Computed values

| Formula | Method | Remark | Result |
|---|---|---|---|
| Ta₃Nb/SiO₂ interface | r2SCAN with HSE06 band edges | a learned potential made the glass; doubtful | hole barrier height 5.215 eV |
| film of ZrS₂ (0001) (P-3m1) on IrF₃ (0001) (R-3c) | r2SCAN+rVV10 | - | work of separation (WoS) 0.93 J m-2; minimum distance across the interface d_min 2.27 angstrom; interface dipole potential -1.25 eV |
| CoAs on 3C-SiC(001) | r2SCAN with HSE06 band edges | this method failed its lab check | electron barrier height 0.81 eV; hole barrier height 1.41 eV |
| Ir/In₂AsP (001) stack | r2SCAN with HSE06 band edges | this method failed a lab check: a barrier's change between two contacts on one III–V crystal; this method failed a lab check: a barrier's change between two nitrides or other such compounds on Si or Ge | electron barrier height 0.11 eV; hole barrier height 0.64 eV |
| P4/mmm BaNb4O6(001) on P63/mmc WSe2(0001) | r2SCAN+rVV10 with HSE06 band edges | this method failed a lab check: a barrier's change between two metals on one substrate | electron barrier height 0.21 eV; hole barrier height 1.21 eV |
| Si0.9375Ge0.0625/Si0.65625Ge0.34375 on Si(001) | HSE06 + SOC | - | CBO (second layer relative to the first layer) 0.096 eV; VBO (first layer relative to the second layer) -0.293 eV; computed band gap E_g of the first layer 1.073 eV; computed band gap E_g of the second layer 0.875 eV |
| rutile-type SnO₂ (110)–Ag (001) interface | r2SCAN+rVV10 | - | interfacial spacing d 1.83 angstrom |
| amorphous SiO₂/largely crystalline HfO₂ stack with an Ho–Lu oxide layer, 50% Ho and 50% Lu | r2SCAN with HSE06's opening | a learned potential made the glass; 4f levels left out | computed E_g(slab) 4.956 eV |